diamond cubic elemental silicon, Ge$_{\mathrm{Si}}$-C$_{\mathrm{i}}$ associate, charge -1, spin 1/2, about Cs symmetry, nucleus: Si with 4 Si at 2.32 to 2.36 Å, 3.69 Å from the atom with the most spin, mean of 2 alike
functional: r2SCAN on HSE06 geometries
remark: the isotropic part lacks core polarization
²⁹Si isotropic hf coupling (A$_{xx}$ + A$_{yy}$ + A$_{zz}$)/3: -21.2 MHz
A$_{dip}$(²⁹Si) (A∥ = A$_{iso}$ + 2A_dip): -2.69 MHz

4H-carborundum, O$_{\mathrm{C}}$-H$_{\mathrm{i}}$ associate, 4H polytype, charge 0, spin 1/2, on the quasi-cubic site of C, about C1 symmetry, nucleus: Si with 1 H at 1.55 Å and 3 C at 1.86 to 1.90 Å, 3.29 Å from the atom with the most spin
functional: HSE06 hybrid DFT
remark: this charge is never the stable one; the isotropic part lacks core polarization
²⁹Si isotropic hf coupling (A$_{xx}$ + A$_{yy}$ + A$_{zz}$)/3: -242 MHz
A$_{dip}$(²⁹Si) (A∥ = A$_{iso}$ + 2A_dip): -23.1 MHz